Calculations on a F_{O}-Si_{Hf} pair in ZrHfO4 in Pc, No. 7 (polar orthorhombic phase, Hf and Zr in alternate (001) planes, charge +1, at a 3-fold site of O, C1 symmetry) with PBEsol at r2SCAN's lattice yield a mean separation of the defect's silicon atom from 3 neighbouring oxygen atoms of 1.641 Å and a length of the defect's F-Hf bond of 2.072 Å.